Calculated properties

When Ba₂SnGe₂ in Cmmm, no. 65 is calculated with r²SCAN, the absorption cross section per unit volume of a small sphere in water from 400 to 700 nm is 16 μm²/μm³ and the absorption cross section per unit volume of a small sphere in water from 700 to 1350 nm is 9.6 μm²/μm³.

When PmCl₃ (promethium(III) chloride) in P6₃/mmc, no. 194 is calculated with r2SCAN+rVV10, the electron effective mass m* is 0.82 m₀.

We ran r²SCAN on YTiAsO in P4/nmm, no. 129 and found that its Bader partial charge averaged over Y sites is 2.12 e, its Bader partial charge averaged over Ti sites is 1.10 e, its Bader partial charge averaged over As sites is -1.79 e and its Bader partial charge averaged over O sites is -1.44 e.

When LaCeSe₃ in Pnma, no. 62 is calculated with r2SCAN+rVV10, the EFG V_zz (La) is -6.94 ×10²¹ V/m², the electric field gradient asymmetry η at the lanthanum nucleus is 0.31, the La NQCC (absolute value) is 34.6 MHz and the highest nuclear quadrupole resonance frequency of lanthanum is 7.33 MHz.

We ran r²SCAN on Hf₂Zr₂Ti₃ in C2/m, no. 12 and found that its absorption cross section per unit volume of a small sphere in water from 400 to 700 nm is 13 μm²/μm³ and its absorption cross section per unit volume of a small sphere in water from 700 to 1350 nm is 4.0 μm²/μm³.

We ran r2SCAN+U+rVV10 on FeIrCl₆ in P3̄1c, no. 163 and found that its magnitude of the spin contribution to the iron magnetic moment in the presence of SOC is 4.03 Bohr magnetons.

We ran r2SCAN+rVV10 on AsP in P3̄m1, no. 164 and found that its absorption cross section per unit volume of a small sphere in water from 400 to 700 nm is 3.5 μm²/μm³ and its absorption cross section per unit volume of a small sphere in water from 700 to 1350 nm is 0.06 μm²/μm³.

We ran r²SCAN on ScAg₃In in Cmcm, no. 63 and found that its interband imaginary permittivity ε″ at 3 eV is 16 and its interband imaginary permittivity ε″ at 5 eV is 6.4.

We ran r2SCAN+rVV10 on RbAg3GeS4 in P21/m and found that its electron effective mass m_e* along the b direction is 0.29 m₀, its effective mass of conduction electrons along a direction inclined 16° to the reciprocal lattice vector a* is 0.33 m₀ and its m_e* at 16° from c is 0.34 m₀.

When PbB₂S₄ in Cccm, no. 66 is calculated with r2SCAN shifted to the HSE06 gap + SOC, the calculated onset energy in excess of the band gap E_g is 0.38 eV, the threshold energy for direct absorption of 10 per micrometer is 3.03 eV, the absorption coefficient at 589 nm from direct transitions is 0.00 per μm and the maximum theoretical PV efficiency for a 0.5-micrometer-thick absorber (direct absorption only) is 7.1 %.

When ordered Hf₀.₈₇₅Zr₀.₁₂₅O₂ in P1, no. 1 is calculated with r²SCAN, the elastic stiffness constant C45 is 21.4 GPa, the elastic stiffness constant C46 is -0.3 GPa and the elastic stiffness constant C56 is -0.3 GPa.

We ran r²SCAN on Ta₂WMn in Fm3̄m, no. 225 and found that its average QTAIM atomic volume of Ta is 14.8 Å³, its average QTAIM atomic volume of W is 19.4 Å³ and its average QTAIM atomic volume of Mn is 13.5 Å³.